Rb2NaAs (P63/mmc, #194), (10-10) face, film thickness 9.3 Å / LDA / work function: 2.45 eV
Hf2Rh2In (P4/mbm, #127), (100) face, film thickness 11.3 Å / r2SCAN / work function: 3.73 eV
CaCo2Si2, film with its surfaces parallel to the (100) planes, approximately 10 Å thick, with Pd on the outermost Co sites / PBEsol / work function: 4.10 eV
Au2SnSb2 (R-3m), (10-11) surface, 10.6 Å film / HSE06 / work function: 4.66 eV
YNbSi (I4/mmm), (001) surface, 15.5 Å film / r2SCAN / work function: 2.60 eV
NbNi2 (I4/mmm, #139), (001) face, film thickness 11.7 Å / r2SCAN / work function: 5.11 eV
BaPdSi (P213), (001) surface, 6.6 Å film / r2SCAN / work function: 3.03 eV
Bi3PS3 (P21/m, #11), (010) face, film thickness 6.1 Å / LDA / work function: 4.71 eV
arsenopyrite-type iridium pernitride, (001) face, film thickness 9.3 Å / SCAN / work function: 5.19 eV
NbCoP (Pnma), (010) surface, 5.4 Å film / PBEsol / work function: 4.48 eV
PtPd3 (P-6m2), (11-20) surface, 8.2 Å film / HSEsol / work function: 4.93 eV
Ti2In5 (P4/mbm, #127), (100) face, film thickness 14.9 Å / LDA / work function: 3.81 eV